Simulation summary

a-InGaZnO (In:Ga:Zn = 3:2:1), O atom (neighbours Ga at 1.90 Å (which has 4 O), Ga at 1.99 Å (4 O), In at 2.26 Å (6 O), In at 2.41 Å (6 O)), defect-free, quenched sample 3, 1 eV broadening, energy scale calibrated to ZnO's measured peak by r2SCAN with half a core hole (remark: not checked against measurements; a learned potential made the glass) -> peak cross-section of the O K-edge absorption (1st of 2 peaks) 1.15 Mb, peak cross-section of the O K-edge absorption (2nd of 2 peaks) 1.31 Mb
ZrSiO4 (I41/amd), F on O's site next to Y on Zr's site, charge +1, spin 1/2, about C1 symmetry, nucleus: Si with 4 O at 1.62 to 1.66 Å, 3.03 Å from the atom with the most spin by PBEsol on HSE06 geometries -> net spin on the atom (in its Voronoi cell) -0.003 electrons
aqueous cleavage of the Sn-O bond of Sn(OH)3-OSn(OH)2CH3 (a cluster model of a tin-oxo resist) by HF with H3O⁺, 3 further explicit waters, etchant at 1 mol/L, its parts already together, a path on which the metal first binds the new group by ωB97M-V/C-PCM//B3LYP-D4 (remark: this method missed its lab check; the change with temperature is unreliable; the metal has fewer neighbors than in many solids, so may react far more easily than its film; the metal may hold too few waters; ωB97M-V's barriers on metals are below measured ones; forms with a further bridge, which can be much lower, were left out) -> log10 of the Eyring rate per bond in s⁻¹ (80 °C, 1 mol/L of preassociated etchant) 4.7
reaction Ir(MeCp)(cod)* + O* → Ir(cyclo[CH2CH2CHCHCH2CHCHCH])(MeCp)* + OH* on Ir(100), cod: 1,5-cyclooctadiene by r2SCAN+rVV10//rev-vdW-DF2 (remark: the same calculation in rev-vdW-DF2 missed its lab check) -> activation barrier from the separately adsorbed reactants 1.04 eV